DFT results

DD-RSH-CAM with spin-orbit coupling run on SrCa2Sb2 [P-3m1] finished: calculated DD-RSH-CAM direct–fundamental gap difference Eg,dir − Eg = 0.63 eV
DD-RSH-CAM with spin-orbit coupling run on ZnBeS2 [Pmc21] finished: calculated DD-RSH-CAM direct–fundamental gap difference Eg,dir − Eg = 0.10 eV
DD-RSH-CAM with spin-orbit coupling run on thallium hexafluoroantimonate [R-3] finished: calculated DD-RSH-CAM direct–fundamental gap difference Eg,dir − Eg = 0.25 eV
DD-RSH-CAM with spin-orbit coupling run on Na4TeI2 [R-3m] finished: calculated DD-RSH-CAM direct–fundamental gap difference Eg,dir − Eg = 0.00 eV